low-cristobalite SiO2(101) carrying 4.9 single (Q³) SiOH groups per 100 Å², reaction Y-O-H* + ZrCl4 → Y-O-ZrCl3* + HCl (next cycle's ligand exchange; following O-H* + YCp3 → O-Y(C5H5)2* + CpH and then O-Y(C5H5)2* + H2O → O-Y(C5H5)(OH)* + CpH and then O-Y(C5H5)(OH)* + H2O → O-Y(OH)2* + CpH; the grafted Y is bonded to three O and one OH of the surface), simulation cell of area 1.63 nm² / RPBE//r2SCAN+rVV10 (remark: r2SCAN+rVV10 missed its lab check on barriers; a surface group had already gained or lost an atom, unlike in the equation; the starting fragment isn't quite the equation's) / Ea (from the adsorbed state): 1.10 eV / saddle-point energy relative to the reactant asymptote: -0.12 eV / reverse barrier from the adsorbed products: 0.06 eV / overall barrier for reaction and desorption, taken as the largest uphill energy difference from any earlier to any later state: 1.23 eV